Computed values

- amorphous InGaZnO4 of low density (5.24 g/cm³), O atom (bonded to 1 In, 1 Ga and 1 Zn; 2.87 Å from the defect) at an O vacancy holding one H (charge -1; as H on metal; the missing O was bonded to 1 Ga and 2 Zn; nearest metals Zn at 1.6 Å, Ga at 1.7 Å, Zn at 2.1 Å, Zn at 2.8 Å and Zn at 3.7 Å): DFT-r2SCAN (remark: such values missed their lab check; a learned potential made the glass; it may ionize in a larger cell; metals trap two of the electrons, and in HSE06 such forms are almost never as stable as charge +1) ¹⁷O quadrupolar coupling constant C_Q 4.81 MHz, electric field gradient asymmetry parameter 0.66